Computed values

With harmonic transition-state theory on rev-vdW-DF2, we obtain for CHCCHCCHO* + O* -> CHCCHCCO* + OH* on Rh (100) (remark: this method missed its lab check on barriers) a log10 of the forward reaction rate per site in s⁻¹ at unit coverages and 200 °C of 0.5, a log10 of the forward reaction rate per site in s⁻¹ at unit coverages and 300 °C of 2.8, a log10 of the forward reaction rate per site in s⁻¹ at unit coverages and 400 °C of 4.4 and a lg(k_rev/s⁻¹) at 300 °C, site-normalised, unit coverages of 2.0.

With harmonic transition-state theory on optB88-vdW//rev-vdW-DF2, we obtain for CH3CH2OH(ads) → CH3CH2O(ads) + H(ads) on Ru(0001) at a C2H5 precoverage of 4.9 nm⁻² (1.02 nm² cell) (remark: the same calculation in rev-vdW-DF2 missed its lab check on clean surfaces' barriers; the layer has a lower arrangement that the search missed; the layer rearranges into a lower form than its reference; the search may have missed a lower arrangement of the layer) a log10(k_f/s⁻¹) at 200 °C of 9.3, a log10(k_f/s⁻¹) at 300 °C of 9.9, a log10(k_f/s⁻¹) at 400 °C of 10.4 and a lg(k_rev/s⁻¹) at 300 °C, site-normalised, unit coverages of 4.8.